Within PBE, chalcopyrite zinc tin diarsenide in I-42d, tetragonal is found to have an E_form of -0.19 eV atom⁻¹. In the lab, it shows a formation enthalpy of -58.6 kJ/mol.
Within r2SCAN, Fe2O(AsO4) in C2/m, monoclinic is found to have an E_form of -1.47 eV atom⁻¹.
Within r2SCAN, Li2Mn2O5 in P-1, triclinic is found to have an E_form of -2.13 eV atom⁻¹.
Within r2SCAN, LaMnC2 in Pmc21, orthorhombic is found to have an E_form of -0.29 eV atom⁻¹.
NaMgMoF6 in P-31c, trigonal was studied in r2SCAN+U, where its E_form equals -3.18 eV atom⁻¹.
Within r2SCAN, Ca5Pt3Au2 in Cmcm, orthorhombic is found to have an E_form of -0.94 eV atom⁻¹.
ZrTc2Si in Pnma, orthorhombic (non-spin-polarized) was studied in r2SCAN, where its E_form equals -0.59 eV atom⁻¹.
LiAgV2O6 in C2, monoclinic (non-spin-polarized) was studied in r2SCAN, where its E_form equals -2.18 eV atom⁻¹.
NaHfFeH6 in F-43m, cubic was studied in PBE, where its E_form equals -0.24 eV atom⁻¹.
NbPN3 in C2/c was studied in r2SCAN, where its E_form equals -0.76 eV atom⁻¹.
EuMoCN in R3m, rhombohedral was studied in PBE, where its E_form equals -0.30 eV atom⁻¹.
Ac2NiVO6 in R-3, rhombohedral was studied in r2SCAN+U, where its E_form equals -2.99 eV atom⁻¹.
GdVC2 in P63/mmc, hexagonal was studied in r2SCAN, where its E_form equals -0.47 eV atom⁻¹.
Si2OBr6 in P42nm, tetragonal was studied in r2SCAN, where its E_form equals -1.24 eV atom⁻¹.
Within r2SCAN+U, TlFeCrF6 in I-4m2, tetragonal is found to have an E_form of -2.62 eV atom⁻¹.
Within r2SCAN+rVV10, LaAlCl in P-3m1 is found to have an E_form of -1.53 eV atom⁻¹.